DFT results

When SiBr$_{2}$Cl(ads) → SiBrCl(ads) + Br(ads) on Si-terminated Mo$_{5}$Si$_{3}$(110) is calculated with rev-vdW-DF2 (remark: the saddle has no imaginary mode on a rigid slab; the saddle is mainly another motion than the bond's breaking), the r(Si···Br) of the scissile bond in the transition structure is 2.40 angstrom, the net QTAIM charge on the adsorbate in the transition state is -0.40 e and the ZPE(TS) − ZPE(reactant state) is -0.01 eV.